First-principles data

1. amorphous In-Zn oxide (In:Zn = 2:1), O atom (neighbours Zn at 1.98 Å (which has 4 O), In at 2.15 Å (5 O), In at 2.21 Å (6 O), In at 2.22 Å (5 O)), defect-free, quenched sample 8, 1 eV broadening, energy scale calibrated to ZnO's measured peak: LAK with a full core hole on r2SCAN geometries (remark: not checked against measurements; a learned potential made the glass) O K-edge XAS peak cross-section (1st of 3 peaks) 1.00 Mb, σ_peak (O K-edge, 2nd of 3 peaks) 0.87 Mb, photoabsorption cross-section σ at the 3rd of 3 O K-edge peaks 0.45 Mb
2. amorphous indium zinc oxide with an atomic In:Zn ratio of 1:3, O atom (neighbours Zn at 1.92 Å (which has 4 O), Zn at 1.93 Å (4 O), In at 2.06 Å (5 O), Zn at 2.32 Å (4 O); 3.52 Å from the defect) at an O vacancy (charge +2; the missing O was bonded to 2 In and 1 Zn; nearest metals In at 2.4 Å, In at 2.4 Å, Zn at 2.7 Å, Zn at 3.0 Å and Zn at 3.4 Å), 1 eV broadening, energy scale calibrated to ZnO's measured peak: LAK with a full core hole on r2SCAN geometries (remark: not checked against measurements; a learned potential made the glass) O K-edge XAS peak cross-section (1st of 3 peaks) 0.91 Mb, σ_peak (O K-edge, 2nd of 3 peaks) 0.82 Mb, photoabsorption cross-section σ at the 3rd of 3 O K-edge peaks 0.56 Mb
3. a-InGaZnO4 (cooling rate 270 K/ps), O atom (of a hydroxyl; neighbours Zn at 2.05 Å (which has 4 O), In at 2.22 Å (5 O), In at 2.25 Å (6 O); H at 0.966 Å; 0.97 Å from the defect) at interstitial H (charge +1; as a hydroxyl; nearest metals Zn at 2.5 Å, In at 2.8 Å, In at 2.8 Å, Ga at 3.0 Å and In at 3.1 Å), 1 eV broadening, energy scale calibrated to ZnO's measured peak: r2SCAN with a full core hole (remark: not checked against measurements; a learned potential made the glass) O K-edge XAS peak cross-section (1st of 2 peaks) 1.29 Mb, σ_peak (O K-edge, 2nd of 2 peaks) 0.67 Mb
4. amorphous multicomponent oxide with In, Ga and Zn cations in a mole ratio of 3:1:1, O atom (neighbours In at 2.06 Å (which has 6 O), In at 2.07 Å (5 O), In at 2.14 Å (5 O)), defect-free, quenched sample 6, 1 eV broadening, energy scale calibrated to ZnO's measured peak: r2SCAN with a full core hole (remark: not checked against measurements; a learned potential made the glass) O K-edge XAS peak cross-section (1st of 2 peaks) 1.05 Mb, σ_peak (O K-edge, 2nd of 2 peaks) 0.54 Mb
5. amorphous multicomponent oxide with In, Ga and Zn cations in a mole ratio of 2:1:3, O atom (neighbours Zn at 1.96 Å (which has 4 O), In at 2.09 Å (5 O), In at 2.13 Å (6 O), In at 2.40 Å (6 O)), defect-free, quenched sample 6, 1 eV broadening, energy scale calibrated to ZnO's measured peak: r2SCAN with half a core hole (remark: not checked against measurements; a learned potential made the glass) O K-edge XAS peak cross-section (1st of 3 peaks) 0.70 Mb, σ_peak (O K-edge, 2nd of 3 peaks) 1.13 Mb, photoabsorption cross-section σ at the 3rd of 3 O K-edge peaks 0.45 Mb
6. amorphous indium gallium oxide with an atomic In:Ga ratio of 1:2, O atom (neighbours Ga at 1.80 Å (which has 5 O), Ga at 1.89 Å (6 O), In at 2.14 Å (6 O)), defect-free, quenched sample 2, 1 eV broadening, energy scale calibrated to ZnO's measured peak: LAK with a full core hole on r2SCAN geometries (remark: not checked against measurements; a learned potential made the glass) O K-edge XAS peak cross-section (1st of 2 peaks) 1.11 Mb, σ_peak (O K-edge, 2nd of 2 peaks) 0.80 Mb
7. amorphous indium gallium oxide with an atomic In:Ga ratio of 1:1, O atom (neighbours Ga at 1.98 Å (which has 5 O), In at 2.03 Å (4 O), In at 2.16 Å (5 O); 2.78 Å from the defect) at an O vacancy (charge +2; the missing O was bonded to 1 In and 2 Ga; nearest metals In at 2.4 Å, Ga at 2.9 Å, In at 3.3 Å, Ga at 3.4 Å and Ga at 3.5 Å), 1 eV broadening, energy scale calibrated to ZnO's measured peak: LAK with a full core hole on r2SCAN geometries (remark: not checked against measurements; a learned potential made the glass; includes a lasting rearrangement of the glass) O K-edge XAS peak cross-section (1st of 3 peaks) 0.80 Mb, σ_peak (O K-edge, 2nd of 3 peaks) 0.47 Mb, photoabsorption cross-section σ at the 3rd of 3 O K-edge peaks 0.56 Mb
8. amorphous gallium zinc oxide with an atomic Ga:Zn ratio of 5:1, O atom (neighbours Ga at 1.83 Å (which has 4 O), Ga at 1.91 Å (5 O), Zn at 2.03 Å (5 O)), defect-free, quenched sample 6, 1 eV broadening, energy scale calibrated to ZnO's measured peak: r2SCAN with a full core hole (remark: not checked against measurements; a learned potential made the glass) O K-edge XAS peak cross-section (1st of 4 peaks) 1.20 Mb, σ_peak (O K-edge, 2nd of 4 peaks) 0.75 Mb, photoabsorption cross-section σ at the 3rd of 4 O K-edge peaks 0.52 Mb, O K-edge absorption cross section at the 4th of 4 peaks 0.44 Mb
9. amorphous In-Ga-Zn oxide (In:Ga:Zn = 1:1:2), O atom (neighbours Ga at 1.83 Å (which has 4 O), Zn at 1.92 Å (4 O), Zn at 1.92 Å (4 O); 3.45 Å from the defect) at an O vacancy (charge +2; the missing O was bonded to 4 Zn; nearest metals Zn at 2.2 Å, Zn at 2.5 Å, Zn at 2.6 Å, Ga at 3.3 Å and Ga at 3.6 Å), 1 eV broadening, energy scale calibrated to ZnO's measured peak: r2SCAN with a full core hole (remark: not checked against measurements; a learned potential made the glass) O K-edge XAS peak cross-section (1st of 2 peaks) 1.24 Mb, σ_peak (O K-edge, 2nd of 2 peaks) 0.48 Mb
10. amorphous Ga-Zn oxide (Ga:Zn = 2:1), O atom (neighbours Ga at 1.87 Å (which has 4 O), Ga at 1.94 Å (4 O), Zn at 2.06 Å (3 O), Zn at 2.07 Å (5 O); 3.0 Å from the defect) at an O vacancy (charge 0; the missing O was bonded to 2 Ga and 1 Zn; nearest metals Zn at 1.3 Å, Ga at 1.6 Å, Ga at 2.8 Å, Ga at 3.2 Å and Ga at 3.5 Å), 1 eV broadening, energy scale calibrated to ZnO's measured peak: r2SCAN with half a core hole (remark: not checked against measurements; a learned potential made the glass; includes a lasting rearrangement of the glass) O K-edge XAS peak cross-section (1st of 3 peaks) 1.24 Mb, σ_peak (O K-edge, 2nd of 3 peaks) 1.09 Mb, photoabsorption cross-section σ at the 3rd of 3 O K-edge peaks 0.75 Mb
11. amorphous gallium zinc oxide with an atomic Ga:Zn ratio of 1:2, O atom (of a hydroxyl; neighbours Ga at 1.87 Å (which has 4 O), Zn at 2.08 Å (4 O), Zn at 2.20 Å (4 O); H at 0.974 Å; 0.97 Å from the defect) at interstitial H (charge +1; as a hydroxyl; nearest metals Zn at 2.5 Å, Ga at 2.5 Å, Zn at 2.6 Å, Zn at 2.9 Å and Zn at 3.1 Å), 1 eV broadening, energy scale calibrated to ZnO's measured peak: r2SCAN with a full core hole (remark: not checked against measurements; a learned potential made the glass) O K-edge XAS peak cross-section (1st of 2 peaks) 1.45 Mb, σ_peak (O K-edge, 2nd of 2 peaks) 1.15 Mb
12. amorphous In-Ga-Zn oxide (In:Ga:Zn = 2:3:1), O atom (neighbours Ga at 1.82 Å (which has 4 O), Ga at 1.91 Å (5 O), In at 2.17 Å (6 O)), defect-free, quenched sample 6, 1 eV broadening, energy scale calibrated to ZnO's measured peak: r2SCAN with a full core hole (remark: not checked against measurements; a learned potential made the glass) O K-edge XAS peak cross-section (1st of 2 peaks) 1.03 Mb, σ_peak (O K-edge, 2nd of 2 peaks) 1.06 Mb
13. amorphous indium gallium oxide with an atomic In:Ga ratio of 1:5, O atom (of a hydroxyl; neighbours Ga at 2.00 Å (which has 5 O), In at 2.23 Å (6 O), Ga at 2.26 Å (6 O); H at 0.981 Å; 0.98 Å from the defect) at interstitial H (charge +1; as a hydroxyl; nearest metals Ga at 2.4 Å, Ga at 2.6 Å, Ga at 2.7 Å, In at 2.8 Å and In at 2.9 Å), 1 eV broadening, energy scale calibrated to ZnO's measured peak: r2SCAN with half a core hole (remark: not checked against measurements; a learned potential made the glass) O K-edge XAS peak cross-section (1st of 2 peaks) 0.84 Mb, σ_peak (O K-edge, 2nd of 2 peaks) 1.53 Mb
14. amorphous indium gallium oxide with an atomic In:Ga ratio of 2:1, O atom (neighbours Ga at 1.85 Å (which has 4 O), In at 2.08 Å (4 O), In at 2.16 Å (6 O)), defect-free, quenched sample 6, 1 eV broadening, energy scale calibrated to ZnO's measured peak: LAK with a full core hole on r2SCAN geometries (remark: not checked against measurements; a learned potential made the glass) O K-edge XAS peak cross-section (1st of 2 peaks) 1.00 Mb, σ_peak (O K-edge, 2nd of 2 peaks) 0.92 Mb
15. amorphous In-Zn oxide (In:Zn = 1:2), O atom (of a hydroxyl; neighbours Zn at 1.95 Å (which has 4 O), Zn at 1.97 Å (4 O), Zn at 2.03 Å (4 O); H at 1.028 Å; 1.03 Å from the defect) at interstitial H (charge +1; as a hydroxyl; nearest metals Zn at 2.3 Å, Zn at 2.4 Å, Zn at 2.6 Å, Zn at 2.6 Å and Zn at 2.6 Å), 1 eV broadening, energy scale calibrated to ZnO's measured peak: LAK with a full core hole on r2SCAN geometries (remark: not checked against measurements; a learned potential made the glass) O K-edge XAS peak cross-section (1st of 2 peaks) 0.96 Mb, σ_peak (O K-edge, 2nd of 2 peaks) 1.35 Mb
16. amorphous multicomponent oxide with In, Ga and Zn cations in a mole ratio of 1:2:1, O atom (neighbours Ga at 1.86 Å (which has 4 O), Ga at 1.93 Å (4 O), Ga at 2.14 Å (5 O), Zn at 2.24 Å (6 O)), defect-free, quenched sample 7, 1 eV broadening, energy scale calibrated to ZnO's measured peak: r2SCAN with half a core hole (remark: not checked against measurements; a learned potential made the glass) O K-edge XAS peak cross-section (1st of 3 peaks) 1.42 Mb, σ_peak (O K-edge, 2nd of 3 peaks) 1.06 Mb, photoabsorption cross-section σ at the 3rd of 3 O K-edge peaks 1.05 Mb
17. amorphous multicomponent oxide with In, Ga and Zn cations in a mole ratio of 2:1:2, O atom (neighbours Zn at 2.00 Å (which has 4 O), Zn at 2.08 Å (6 O), In at 2.11 Å (5 O), In at 2.16 Å (5 O); 2.46 Å from the defect) at an O vacancy (charge +2; the missing O was bonded to 2 In and 1 Zn; nearest metals In at 2.3 Å, Zn at 2.6 Å, Zn at 2.8 Å, In at 2.9 Å and Zn at 3.2 Å), 1 eV broadening, energy scale calibrated to ZnO's measured peak: LAK with a full core hole on r2SCAN geometries (remark: not checked against measurements; a learned potential made the glass) O K-edge XAS peak cross-section (1st of 2 peaks) 0.95 Mb, σ_peak (O K-edge, 2nd of 2 peaks) 0.68 Mb
18. amorphous indium zinc oxide with an atomic In:Zn ratio of 1:1, O atom (neighbours Zn at 1.92 Å (which has 4 O), In at 2.10 Å (5 O), In at 2.11 Å (6 O)), defect-free, quenched sample 5, 1 eV broadening, energy scale calibrated to ZnO's measured peak: LAK with a full core hole on r2SCAN geometries (remark: not checked against measurements; a learned potential made the glass) O K-edge XAS peak cross-section (1st of 2 peaks) 0.74 Mb, σ_peak (O K-edge, 2nd of 2 peaks) 0.84 Mb
19. amorphous multicomponent oxide with In, Ga and Zn cations in a mole ratio of 1:4:1, O atom (neighbours Ga at 1.91 Å (which has 5 O), Zn at 2.03 Å (5 O), Zn at 2.06 Å (4 O), In at 2.11 Å (6 O)), defect-free, quenched sample 7, 1 eV broadening, energy scale calibrated to ZnO's measured peak: r2SCAN with half a core hole (remark: not checked against measurements; a learned potential made the glass) O K-edge XAS peak cross-section (1st of 3 peaks) 0.54 Mb, σ_peak (O K-edge, 2nd of 3 peaks) 1.29 Mb, photoabsorption cross-section σ at the 3rd of 3 O K-edge peaks 1.26 Mb
20. amorphous indium gallium oxide with an atomic In:Ga ratio of 3:1, O atom (neighbours Ga at 1.86 Å (which has 4 O), In at 2.07 Å (6 O), In at 2.09 Å (6 O); 2.92 Å from the defect) at an O vacancy (charge +2; the missing O was bonded to 4 In; nearest metals In at 2.5 Å, In at 2.6 Å, In at 2.7 Å, In at 2.8 Å and Ga at 2.9 Å), 1 eV broadening, energy scale calibrated to ZnO's measured peak: r2SCAN with half a core hole (remark: not checked against measurements; a learned potential made the glass) O K-edge XAS peak cross-section (1st of 3 peaks) 0.91 Mb, σ_peak (O K-edge, 2nd of 3 peaks) 0.90 Mb, photoabsorption cross-section σ at the 3rd of 3 O K-edge peaks 0.90 Mb
21. amorphous Ga2O3, O atom (neighbours Ga at 1.86 Å (which has 5 O), Ga at 1.86 Å (4 O), Ga at 1.89 Å (5 O)), defect-free, quenched sample 8, 1 eV broadening, energy scale calibrated to ZnO's measured peak: r2SCAN with half a core hole (remark: not checked against measurements; a learned potential made the glass) O K-edge XAS peak cross-section (1st of 3 peaks) 1.04 Mb, σ_peak (O K-edge, 2nd of 3 peaks) 1.06 Mb, photoabsorption cross-section σ at the 3rd of 3 O K-edge peaks 1.00 Mb
22. amorphous multicomponent oxide with In, Ga and Zn cations in a mole ratio of 3:2:1, O atom (neighbours Ga at 1.85 Å (which has 5 O), Ga at 2.04 Å (5 O), Zn at 2.05 Å (5 O), In at 2.15 Å (6 O)), defect-free, quenched sample 4, 1 eV broadening, energy scale calibrated to ZnO's measured peak: r2SCAN with half a core hole (remark: not checked against measurements; a learned potential made the glass) O K-edge XAS peak cross-section (1st of 3 peaks) 1.23 Mb, σ_peak (O K-edge, 2nd of 3 peaks) 0.94 Mb, photoabsorption cross-section σ at the 3rd of 3 O K-edge peaks 1.29 Mb
23. amorphous indium zinc oxide with an atomic In:Zn ratio of 5:1, O atom (neighbours In at 2.10 Å (which has 6 O), In at 2.15 Å (5 O), In at 2.15 Å (6 O), In at 2.34 Å (6 O)), defect-free, quenched sample 4, 1 eV broadening, energy scale calibrated to ZnO's measured peak: LAK with a full core hole on r2SCAN geometries (remark: not checked against measurements; a learned potential made the glass) O K-edge XAS peak cross-section (1st of 3 peaks) 1.14 Mb, σ_peak (O K-edge, 2nd of 3 peaks) 0.69 Mb, photoabsorption cross-section σ at the 3rd of 3 O K-edge peaks 0.67 Mb
24. amorphous In-Ga-Zn oxide (In:Ga:Zn = 1:3:2), O atom (neighbours In at 2.05 Å (which has 5 O), In at 2.08 Å (5 O), Zn at 2.22 Å (5 O)), defect-free, quenched sample 7, 1 eV broadening, energy scale calibrated to ZnO's measured peak: r2SCAN with a full core hole (remark: not checked against measurements; a learned potential made the glass) O K-edge XAS peak cross-section (1st of 3 peaks) 0.79 Mb, σ_peak (O K-edge, 2nd of 3 peaks) 0.79 Mb, photoabsorption cross-section σ at the 3rd of 3 O K-edge peaks 0.45 Mb
25. amorphous Ga-Zn oxide (Ga:Zn = 1:1), O atom (neighbours Ga at 1.83 Å (which has 5 O), Zn at 1.96 Å (4 O), Zn at 1.98 Å (4 O)), defect-free, quenched sample 3, 1 eV broadening, energy scale calibrated to ZnO's measured peak: r2SCAN with a full core hole (remark: not checked against measurements; a learned potential made the glass) O K-edge XAS peak cross-section (1st of 3 peaks) 0.85 Mb, σ_peak (O K-edge, 2nd of 3 peaks) 1.11 Mb, photoabsorption cross-section σ at the 3rd of 3 O K-edge peaks 0.36 Mb
26. amorphous multicomponent oxide with In, Ga and Zn cations in a mole ratio of 10:1:1, O atom (of a hydroxyl; neighbours In at 2.16 Å (which has 5 O), In at 2.29 Å (6 O), In at 2.46 Å (6 O); H at 0.972 Å; 0.97 Å from the defect) at interstitial H (charge +1; as a hydroxyl; nearest metals In at 2.7 Å, In at 2.7 Å, In at 2.7 Å, In at 3.2 Å and In at 3.2 Å), 1 eV broadening, energy scale calibrated to ZnO's measured peak: LAK with a full core hole on r2SCAN geometries (remark: not checked against measurements; a learned potential made the glass; the structure isn't a minimum in HSE06) O K-edge XAS peak cross-section (1st of 2 peaks) 1.64 Mb, σ_peak (O K-edge, 2nd of 2 peaks) 0.55 Mb